Calculated properties

formula & case & functional & remark & result \\
\hline
amorphous In-Ga-Zn oxide (In:Ga:Zn = 2:3:1) & O atom (bonded to 2 In and 2 Zn; 3.31 Å from the defect) at an O vacancy holding one H (charge -1; as H on metal; the missing O was bonded to 1 In, 1 Ga and 2 Zn; nearest metals Zn at 1.8 Å, Zn at 1.9 Å, Ga at 2.1 Å, In at 2.4 Å and In at 3.4 Å) & HSE06 on r2SCAN geometries & such values missed their lab check; a learned potential made the glass; metals trap two of the electrons, and in HSE06 such forms are almost never as stable as charge +1 & quadrupole coupling C_Q of ¹⁷O -1.67 MHz \\
amorphous indium gallium zinc oxide with an atomic ratio of In:Ga:Zn = 3:1:1 & O atom (of a hydroxyl; neighbours In at 2.17 Å (which has 6 O), In at 2.23 Å (5 O); H at 0.986 Å; 0.99 Å from the defect) at interstitial H (charge -1; as a hydroxyl; nearest metals In at 2.7 Å, In at 2.7 Å, In at 2.7 Å, In at 2.8 Å and Ga at 3.1 Å) & r2SCAN meta-GGA & such values missed their lab check; a learned potential made the glass; metals trap two of the electrons, and in HSE06 such forms are almost never as stable as charge +1; includes a lasting rearrangement of the glass & quadrupole coupling C_Q of ¹⁷O -5.29 MHz; field-gradient asymmetry η 0.86 \\
In-Zn-O in the amorphous phase (In:Zn at. ratio 1:2) & O atom (bonded to 2 In and 1 Zn; to 2 In and 2 Zn without the defect; 2.94 Å from the defect) at interstitial H (charge -1; as a hydroxyl; nearest metals Zn at 2.5 Å, Zn at 2.5 Å, In at 2.7 Å, In at 2.9 Å and Zn at 3.0 Å) & HSE06 on r2SCAN geometries & such values missed their lab check; a learned potential made the glass; it may ionize in a larger cell; metals trap two of the electrons, and in HSE06 such forms are almost never as stable as charge +1; includes a lasting rearrangement of the glass & quadrupole coupling C_Q of ¹⁷O 3.78 MHz \\
amorphous Ga-Zn oxide (Ga:Zn = 1:5) & O atom (bonded to 1 Ga and 3 Zn at 2.03 to 2.12 Å), defect-free, quenched sample 6 & r2SCAN meta-GGA & such values missed their lab check; a learned potential made the glass & quadrupole coupling C_Q of ¹⁷O 3.11 MHz; field-gradient asymmetry η 0.20 \\
amorphous Ga-Zn oxide (Ga:Zn = 5:1) & O atom (bonded to 3 Ga; 3.30 Å from the defect) at interstitial H (charge +1; as a hydroxyl; nearest metals Ga at 2.3 Å, Ga at 2.4 Å, Ga at 2.6 Å, Zn at 2.6 Å and Ga at 3.1 Å) & LAK on r2SCAN geometries & such values missed their lab check; a learned potential made the glass & quadrupole coupling C_Q of ¹⁷O 5.15 MHz \\
amorphous indium gallium zinc oxide with an atomic ratio of In:Ga:Zn = 3:2:1 & O atom (bonded to 1 Ga and 2 Zn; 3.23 Å from the defect) at an O vacancy holding one H (charge -1; as H on metal; the missing O was bonded to 1 In, 1 Ga and 2 Zn; nearest metals Ga at 1.8 Å, Zn at 2.1 Å, In at 2.4 Å, Zn at 2.7 Å and Ga at 3.2 Å) & LAK on r2SCAN geometries & such values missed their lab check; a learned potential made the glass; it may ionize in a larger cell; metals trap two of the electrons, and in HSE06 such forms are almost never as stable as charge +1; the sign means little, as η is near 1 & quadrupole coupling C_Q of ¹⁷O -3.73 MHz \\
amorphous Ga2O3 & O atom (bonded to 3 Ga at 1.82 to 1.94 Å) (the lower in coupling of 2 such), defect-free, melt-quenched sample 8 & r2SCAN meta-GGA & such values missed their lab check; a learned potential made the glass & quadrupole coupling C_Q of ¹⁷O 4.25 MHz; field-gradient asymmetry η 0.88 \\
In-Zn-O in the amorphous phase (In:Zn at. ratio 2:1) & O atom (bonded to 2 In and 2 Zn; 3.82 Å from the defect) at interstitial H (charge -1; as a hydroxyl; nearest metals Zn at 2.3 Å, In at 2.5 Å, In at 2.7 Å, In at 2.8 Å and In at 2.9 Å) & r2SCAN meta-GGA & such values missed their lab check; a learned potential made the glass; it may ionize in a larger cell; metals trap two of the electrons, and in HSE06 such forms are almost never as stable as charge +1 & quadrupole coupling C_Q of ¹⁷O -2.50 MHz; field-gradient asymmetry η 0.69 \\
amorphous In-Ga-Zn oxide (In:Ga:Zn = 5:1:6) & O atom (bonded to 1 In, 1 Ga and 2 Zn at 1.84 to 2.11 Å), defect-free, quenched sample 5 & HSE06 on r2SCAN geometries & such values missed their lab check; a learned potential made the glass & quadrupole coupling C_Q of ¹⁷O 2.63 MHz \\
Ga-Zn-O in the amorphous phase (Ga:Zn at. ratio 1:1) & O atom (bonded to 2 Ga and 1 Zn; 2.73 Å from the defect) at an O vacancy (charge 0; the missing O was bonded to 2 Ga and 1 Zn; nearest metals Ga at 1.4 Å, Zn at 1.9 Å, Ga at 2.0 Å, Ga at 3.3 Å and Ga at 3.4 Å) & r2SCAN meta-GGA & such values missed their lab check; a learned potential made the glass & quadrupole coupling C_Q of ¹⁷O 4.24 MHz; field-gradient asymmetry η 0.28 \\
amorphous Ga-Zn oxide (Ga:Zn = 2:1) & O atom (bonded to 1 Ga and 3 Zn; 3.44 Å from the defect) at interstitial H (charge -1; as a hydroxyl; nearest metals Ga at 2.4 Å, Zn at 2.5 Å, Zn at 3.1 Å, Ga at 3.1 Å and Zn at 3.2 Å) & HSE06 on r2SCAN geometries & such values missed their lab check; a learned potential made the glass; it may ionize in a larger cell; metals trap two of the electrons & quadrupole coupling C_Q of ¹⁷O -2.52 MHz \\
amorphous indium gallium zinc oxide with an atomic ratio of In:Ga:Zn = 1:4:1 & O atom (bonded to 3 Ga; 3.74 Å from the defect) at interstitial H (charge +1; as a hydroxyl; nearest metals Ga at 2.3 Å, Ga at 2.6 Å, In at 2.7 Å, Zn at 3.0 Å and Ga at 3.2 Å) & r2SCAN meta-GGA & such values missed their lab check; a learned potential made the glass & quadrupole coupling C_Q of ¹⁷O 5.75 MHz; field-gradient asymmetry η 0.21 \\
amorphous indium gallium zinc oxide with an atomic ratio of In:Ga:Zn = 5:1:3 & O atom (bonded to 1 In and 3 Zn; 3.98 Å from the defect) at interstitial H (charge -1; as a hydroxyl; nearest metals In at 2.5 Å, In at 2.5 Å, Zn at 2.5 Å, In at 2.6 Å and In at 2.7 Å) & LAK on r2SCAN geometries & such values missed their lab check; a learned potential made the glass; it may ionize in a larger cell; metals trap two of the electrons, and in HSE06 such forms are almost never as stable as charge +1; includes a lasting rearrangement of the glass & quadrupole coupling C_Q of ¹⁷O 1.96 MHz \\
amorphous In-Ga-Zn oxide (In:Ga:Zn = 2:1:1) & O atom (bonded to 2 Ga and 1 Zn; 3.07 Å from the defect) at an O vacancy with one H 2.1 Å away (charge -1; as H on metal; the missing O was bonded to 2 In and 1 Ga; the metals nearest to the vacant site are Ga at 1.5 Å, In at 1.7 Å, In at 2.3 Å, Ga at 3.8 Å and In at 3.9 Å) & LAK on r2SCAN geometries & such values missed their lab check; a learned potential made the glass; metals trap two of the electrons, and in HSE06 such forms are almost never as stable as charge +1; the sign means little, as η is near 1 & quadrupole coupling C_Q of ¹⁷O 4.48 MHz \\
In-Ga-O in the amorphous phase (In:Ga at. ratio 1:5) & O atom (bonded to 1 In and 2 Ga at 1.82 to 2.09 Å), defect-free, melt-quenched sample 6 & r2SCAN meta-GGA & such values missed their lab check; a learned potential made the glass & quadrupole coupling C_Q of ¹⁷O 5.99 MHz; field-gradient asymmetry η 0.38 \\
amorphous In2O3 & O atom (bonded to 4 In at 2.14 to 2.21 Å), defect-free, quenched sample 7 & HSE06 on r2SCAN geometries & such values missed their lab check; a learned potential made the glass & quadrupole coupling C_Q of ¹⁷O 1.58 MHz \\